First-principles data

Compound, Case, Method, Remark, "Orders of magnitude in uptake-rate ratio, TiN(100) over Al2O3, at 150 °C", "Orders of magnitude in uptake-rate ratio, TiN(100) over Al2O3, at 250 °C", "Orders of magnitude in uptake-rate ratio, TiN(100) over Al2O3, at 350 °C"
bare TiN(100) surface versus an amorphous Al2O3 surface with 7.2 OH per nm², "initial uptake of bis(tert-butylimido)bis(dimethylamido)molybdenum after the inhibitor butanal (100 Pa; a full layer wherever it stays), precursor partial pressure 10 Pa", transition-state theory on r2SCAN+rVV10 (no better than guessing on published processes), "this method missed its lab check on sticking probabilities; first steps on ideal surfaces, not a film's selectivity; one patch of a glass that a learned potential made; the slab has a lower form; this approach missed its lab check on selectivity; uptake on Al2O3 is rough; uptake on TiN(100) is rough", -57.0, -48.2, -41.7